Computed values

zirconium monoboride (space group No. 166), (0001)-oriented surface by DFT (PBEsol) => specific surface energy 1.73 J m-2
Y4Sb3Se (space group No. 65), (201)-oriented surface by DFT (r2SCAN) => specific surface energy 0.55 J m-2
CeRhSi3 (space group I4mm), (110) surface by DFT (r2SCAN) => specific surface energy 1.39 J m-2
Pt3Si4 (space group C2/m), (20-1) surface by DFT (r2SCAN) => specific surface energy 1.09 J m-2
CoIn8 (space group No. 189), (20-21)-oriented surface by DFT (r2SCAN) => specific surface energy 0.52 J m-2
Sr2CuSi3 (space group No. 69), (110)-oriented surface by DFT (r2SCAN) => specific surface energy 0.99 J m-2
MnMo17N36 (space group No. 8), (010)-oriented surface by DFT (r2SCAN) => specific surface energy 3.12 J m-2
Ti2GaC MAX phase, (20-21)-oriented surface by DFT (PBEsol) => specific surface energy 2.26 J m-2